Simulation summary

Task: estimate the GGA-PBEsol result for an Ag-for-Sb substitution in famatinite Cu3SbS4 [I-42m] (1 in 4).
Answer: energy of substitution 0.85 eV

Q: What does r2SCAN+D3(BJ) give for a Ge-for-Ga substitution (site 1 of 3) in trigonal ordered In0.25Ga0.75Te0.75Se0.25 [P3m1] (1 in 12) (remark: doubtful)?
A: The energy of substitution is 1.47 eV.

Q: What does PET-OMAD-S (machine-learned potential) give for an As-for-Ge substitution (site 3 of 7) in monoclinic Sn3Ge7Si2 [Cm] (1 in 21)?
A: The energy of substitution is 0.23 eV.

Q: What does r2SCAN+SOC give for a Mo-for-W substitution in tetragonal HfW4O12 [I4/mmm] (1 in 16) (remark: doubtful: it includes the strain energy of another functional's geometry)?
A: The energy of substitution is 0.18 eV.

Task: estimate the mBEEF result for a Co-for-Ru substitution in hexagonal Mg3Ru2Ga3 [P-62m] (1 in 6) (remark: doubtful: it includes the strain energy of another functional's geometry).
Answer: energy of substitution 0.64 eV

Q: What does PET-OMat-S (machine-learned potential) give for an Au-for-In substitution in NaCl-type InAs (1 in 27)?
A: The energy of substitution is 0.15 eV.

Task: estimate the GGA-PBEsol result for a P-for-O substitution in tetragonal Ba2OTe [P4/nmm] (1 in 8).
Answer: energy of substitution 5.82 eV

Task: estimate the r2SCAN+SOC result for a Zn-for-Ag substitution in trigonal Sc3AgIn2 [P-3m1] (1 in 6) (remark: doubtful: it includes the strain energy of another functional's geometry).
Answer: energy of substitution -0.11 eV

Q: What does HSE06 hybrid DFT give for As substituting for Se (next to 3 Cd and 1 Zn) in Cd2ZnSe3 [P31m] (1 in 18) (remark: doubtful: it includes the strain energy of another functional's geometry)?
A: The energy of substitution is 2.49 eV.

Task: estimate the MACE-MPA-0 (machine-learned potential) result for a Ga-for-Si substitution in tetragonal NbCoSi [P4/nmm] (1 in 8).
Answer: energy of substitution 1.32 eV

Task: estimate the GGA-PBEsol result for a Se-for-S substitution (next to 4 Cd) in tetragonal ordered Cd0.8Zn0.2S0.8Te0.2 [I-4m2] (1 in 12).
Answer: energy of substitution 0.15 eV

Q: What does HSE06 hybrid DFT give for a Ti-for-Sn substitution in monoclinic Sc3SnO [C2/m] (1 in 6)?
A: The energy of substitution is 1.85 eV.

Q: What does PET-MAD-S 1.6 (machine-learned potential) give for a Cl-for-C substitution (site 1 of 2) in monoclinic Hf4NbC2N3 [Cm] (1 in 6)?
A: The energy of substitution is 2.30 eV.

Task: estimate the HSE06 hybrid DFT result for a Si-for-Ge substitution in cubic V7Ge [Pm-3] (1 in 4).
Answer: energy of substitution -0.38 eV

Q: What does vdW-DF3-opt1 give for a Ru-for-Mg substitution (site 1 of 2) in trigonal Mg2SiO4 [P-3m1] (1 in 8)?
A: The energy of substitution is 6.59 eV.

Q: What does GGA-PBEsol give for a Pd-for-Au substitution in orthorhombic V5Au [Cmmm] (1 in 4)?
A: The energy of substitution is -0.34 eV.